When the pre-reaction complex of the gas-phase insertion MoCl5 + SiH2 → Mo(SiH2Cl)Cl4 (doublet) is calculated with ωB97X-D3(BJ), the ΔS with respect to the free reactants at 298 K and 1 bar is -156.3 J/(mol K), the Mo–H bond length (additional bond between the reactants) is 1.81 angstrom, the Mo-H Mayer bond order (extra bond between the reactants) is 0.52, the sum of Hirshfeld charges on the atoms of the first reactant is 0.00 e and the net spin population (α − β) on the first reactant moiety is 1.06.
We ran ωB97X-D3(BJ) on the gas-phase adduct of RhCl(CO)2 with CH3OH preceding oxidative addition to form RhH(CH3O)Cl(CO)2 (singlet) and found that its ΔS with respect to the free reactants at 298 K and 1 bar is -162.0 J/(mol K) and its sum of Hirshfeld charges on the atoms of the first reactant is -0.16 e.